Calculated properties

crystal  symmetry  case  method  remark  electron affinity [eV]
BiSb3S3Te3  Cm  sheet, 1 layer  rev-vdW-DF2  doubtful  4.82
CdI2-type H2ZnO2  -  freestanding sheet, 1 layer  PBEsol+D3(BJ)+U  -  1.42